First-principles data

PBEsol predicts that Sb substituting for Ta in TiTaCN in R3m (1 in 7) has an electronic DOS in a window of about ±0.4 eV centered on the Fermi energy of 0.318 states/eV per atom. PBEsol predicts that hexagonal WC has an electronic DOS in a window of about ±0.4 eV centered on the Fermi energy of 0.157 states/eV per atom. r2SCAN gives HfWN in P31m an electronic DOS in a window of about ±0.4 eV centered on the Fermi energy of 0.297 states/eV per atom. r2SCAN predicts that LiPdAl2 in Fm-3m has an electronic DOS in a window of about ±0.4 eV centered on the Fermi energy of 0.214 states/eV per atom.